Simulation summary

Within r2SCAN with a full core hole, an O atom (of a hydroxyl; neighbours Ga at 1.91 Å (which has 4 O), In at 2.08 Å (5 O); H at 0.989 Å; 0.99 Å from the defect) at interstitial H (charge +1; as a hydroxyl; nearest metals Ga at 2.4 Å, Ga at 2.5 Å, In at 2.7 Å, Ga at 2.8 Å and In at 3.5 Å) in amorphous InGaZnO4 of low density (5.53 g/cm³) (1 eV broadening, energy scale calibrated to ZnO's measured peak) (remark: not checked against measurements; a learned potential made the glass) is found to have an O K-edge XAS peak cross-section (1st of 2 peaks) of 0.97 Mb and an O K-edge XANES peak height (absolute cross section, 2nd of 2 peaks) of 1.44 Mb.